DFT results

Q: What does WC give for LiZrPtGa [F-43m]?
A: The CBM effective mass is 1.85 m_e.

Task: estimate the DFT-r2SCAN result for Al4GeO8 [C2/m, monoclinic] (+1% uniaxial strain along [100]).
Answer: strain energy per atom 0.510 meV atom⁻¹ and axial stress under uniaxial loading (tensile positive) 1.703 GPa